methylated a-SiO₂ (SiOCH model) with 2.8 Si-CH₃ and 1.4 OH per nm², reaction O-[C4H12NSi]* + Ru(EtCp)(NC4H4) → O-Ru(NC4H4)* + [C4H12NSi]EtCp (Ru(EtCp)(NC4H4) = (ethylcyclopentadienyl)(pyrrolyl)ruthenium) at a full inhibitor layer of bis(dimethylamino)dimethylsilane (bound by SiMe2(NMe2)2 + H* → SiC4H12N* + C2H7N; 0.7 per nm²), 1.45 nm² supercell, gas pressure 10 Pa; transition-state theory on HSE06-D3(BJ)//r2SCAN+rVV10 (remark: not checked against measurements; a higher saddle may lie on the way; no saddle was found; one patch of a glass that a learned potential made; the products lie above the transition state; the slab may have a lower form; with estimated vibrations); log10(r_net / s⁻¹) per site at 150 °C, competing reactions neglected -41.8; log10(r_net / s⁻¹) per site at 250 °C, competing reactions neglected -32.9; log10(r_net / s⁻¹) per site at 350 °C, competing reactions neglected -27.0